At the DFT-HSE06 level, Si on Hf's site in a stack of monoclinic HfO2(010) between TiN(001) electrodes (3.1 Å from the electrode's outer plane at interface 1, in the monoclinic HfO2, at a site bonded to 7 O, 9.4×10¹³ per cm²) (remark: one site in one model; includes another atom's leaving its site; includes a wider rearrangement of the stack; a hybrid's energy for a metal is a doubtful reference; not checked against measurements) shows an E$_{form}$ at the electrode E$_F$ (vs. Si and hcp Hf) of 2.03 eV. At the DFT-PBEsol level, an O vacancy in a stack of monoclinic ZrO2(010) between TiN(001) electrodes with 5.5 more O per nm² (2.0 Å from the electrode's outer plane at interface 2, at a site bonded to 1 Ti + 2 Zr, 9.2×10¹³ per cm²) (remark: one site in one model; the defect moves or rebonds away from this site; includes a wider rearrangement of the stack; not checked against measurements) shows a formation energy with E$_F$ at the electrode Fermi level, relative to O$_2$ molecules of 2.46 eV, an E$_{scav}$ of this O onto an interior N site of the electrode, that N pushed towards or into the interface (negative = favourable) of 1.47 eV, an energy cost of moving oxygen from this site into an existing nitrogen vacancy in the electrode (negative when favourable) of -2.05 eV and an energy to move O from this site to the nearer interface (negative if favorable) of 0.94 eV. According to DFT-HSE06, Ti-site Si in the TiN(111)/o-phase Hf$_{0.5}$Zr$_{0.5}$O$_2$/TiN(111) capacitor enriched in O by 5.6 atoms/nm² (interface 1, first electrode layer from the oxide, 3 nitrogen and 3 oxygen neighbours, N = 6.3×10¹³ cm⁻²) (remark: one site in one model; run without spin; a hybrid's energy for a metal is a doubtful reference; not checked against measurements) has an E$_{form}$ at the electrode E$_F$ (vs. Si and hcp Ti) of 3.99 eV. According to DFT-PBEsol, N_i in the W(110)-electrode/amorphous SiO$_2$/W(110)-electrode stack with 1.8 nm⁻² of excess O (1.3 Å from the terminating plane of the electrode at interface 1, density per area 8.8×10¹³ cm⁻²) (remark: one site in one model; not checked against measurements) has a formation energy with E$_F$ at the electrode Fermi level, relative to N$_2$ molecules of -1.77 eV. At the DFT-HSE06 level, O vacancy in amorphous SiO$_2$ stack with TiN(001) electrodes and 1.7 extra O per nm² (interface #1, 3.9 Å from the electrode's outermost atomic layer, in amorphous SiO$_2$, CN = 2 (Si), 8.6×10¹³/cm²) (remark: one site in one model; not checked against measurements) shows a formation energy with E$_F$ at the electrode Fermi level, relative to O$_2$ molecules of 5.45 eV, an E$_{scav}$ of this O onto an interior N site of the electrode, that N pushed towards or into the interface (negative = favourable) of 3.88 eV, an energy cost of moving oxygen from this site into an existing nitrogen vacancy in the electrode (negative when favourable) of 1.30 eV and an energy to move O from this site to the nearer interface (negative if favorable) of 1.56 eV. According to DFT-r2SCAN, Al on Hf's site in a stack of amorphous HfO$_2$ between Ti$_3$AlC(001) electrodes (interface #2, 9.1 Å from the electrode's outermost atomic layer, in amorphous HfO$_2$, CN = 7 (O), 7.2×10¹³/cm²) (remark: one site in one model; not checked against measurements) has an E$_f$ at the electrode Fermi level, relative to fcc Al and hcp Hf of 0.77 eV. At the DFT-HSE06 level, Al on Ta's site in a stack of amorphous HfO2 between TaN(001) electrodes with 4.8 more O per nm² (in the electrode's outer plane at interface 1, at a site bonded to 5 N + 1 O, 8.0×10¹³ per cm²) (remark: one site in one model; a hybrid's energy for a metal is a doubtful reference; not checked against measurements) shows a formation energy at the electrode's Fermi level (against fcc Al and bcc Ta) of -0.23 eV. At the DFT-r2SCAN level, Y substituting for Hf in amorphous HfO$_2$ sandwiched between Ru(0001) electrodes (at interface 1, 2.7 Å away from the last atomic plane of the electrode, bonded to 5×O and 3×Ru, 10.5×10¹³ cm⁻²) (remark: one site in one model; not checked against measurements) shows a formation energy at the electrode's Fermi level (against hcp Y and hcp Hf) of -0.31 eV. At the DFT-r2SCAN level, N_i in a supercell of amorphous Al$_2$O$_3$ between TiN(001) electrode slabs (1.7 Å from the terminating plane of the electrode at interface 1, density per area 8.6×10¹³ cm⁻²) (remark: one site in one model; includes a wider rearrangement of the stack; not checked against measurements) shows a formation energy with E$_F$ at the electrode Fermi level, relative to N$_2$ molecules of 0.73 eV. At the DFT-HSE06 level, H_i in the W(110)-electrode/amorphous Al$_2$O$_3$/W(110)-electrode stack with 6.2 nm⁻² of excess O (1.2 Å from the terminating plane of the electrode at interface 1, density per area 8.8×10¹³ cm⁻²) (remark: one site in one model; not checked against measurements) shows a formation energy with E$_F$ at the electrode Fermi level, relative to H$_2$ molecules of -0.61 eV. At the LAK level, an O vacancy in a stack of monoclinic HfO2(010) between Mo(110) electrodes (9.6 Å from the electrode's outer plane at interface 2, in the monoclinic HfO2, at a site bonded to 3 Hf, 9.4×10¹³ per cm²) (remark: one site in one model; not checked against measurements) shows a formation energy with E$_F$ at the electrode Fermi level, relative to O$_2$ molecules of 6.78 eV, an energy to transfer this site's O into an inner interstitial site of the electrode (negative if energetically favourable) of 6.17 eV and an energy to move O from this site to the nearer interface (negative if favorable) of 1.85 eV. According to DFT-r2SCAN, an O vacancy in an W(110)–a-HfO$_2$–W(110) sandwich containing 6.2 surplus O atoms per nm² (interface #1, 5.7 Å from the electrode's outermost atomic layer, in amorphous HfO$_2$, CN = 4 (Hf), 8.8×10¹³/cm²) (remark: one site in one model; includes another atom's leaving its site; includes a wider rearrangement of the stack; not checked against measurements) has a formation energy with E$_F$ at the electrode Fermi level, relative to O$_2$ molecules of 5.02 eV, an energy to transfer this site's O into an inner interstitial site of the electrode (negative if energetically favourable) of 5.09 eV and an energy to move O from this site to the nearer interface (negative if favorable) of 1.01 eV.